DFT results

crystal  space group  case  method  result
ZnBeTeSe  No. 160  temperature: 300  r²SCAN+rVV10  lattice thermal conductivity along c at 300 K by the Boltzmann equation in r2SCAN 19.15 W/(m K); rise in the lattice thermal conductivity in r2SCAN with dispersion forces at 300 K with one isotope of each element 9.5 %
NaY3Se4  No. 65  -  r2SCAN  net magnetic moment 0.00 μB per atom